formula, system, method, remark, result
HfF4(100) with a single HfF4 unit added, "reaction HfH* + F* + H2(g) → HfH2* + HF(g) at the added Hf atom (originally bonded to 6 F), cell area 1.52 nm²", RPBE//r2SCAN+rVV10, not checked against measurements, reaction energy of the ligand's uptake 1.84 eV
cleavage of the Si–O bond by aqueous HF2⁻ in the SiF3-OSi(OH)3 cluster model of SiO2, "etchant at 1 mol/L, no additional explicit waters, associative path", r2SCAN-D4/SMD//B3LYP-D4, "this method missed its lab check; with so few waters the separated reactants lie too high, so the etchant seems too reactive", Gibbs energy of the product complex relative to the separated reactants (25 °C) -54.0 kJ/mol
a 6-atom Mg cluster on bare InP(110), lowest flat-lying form, r2SCAN+rVV10, the flat form isn't level, shortest Mg-Mg distance within the cluster 3.09 Å; shortest distance to a surface P atom 2.50 Å; net Bader charge on the cluster 7.01 e; net Hirshfeld spin moment on the cluster 0.0 μB; adhesion energy against the free cluster frozen in this shape (positive if bound) 9.46 eV
Si, "interstitial F atom complexed with substitutional Se, charge 0, spin 1/2, about Cs symmetry, nucleus: F with 1 Si at 1.62 Å, part of the defect, 3.13 Å from the atom with the most spin", PBEsol on HSE06 geometries, probably depends on the cell's size; sensitive to the k-mesh, net spin on the atom (in its Voronoi cell) 0.015 electrons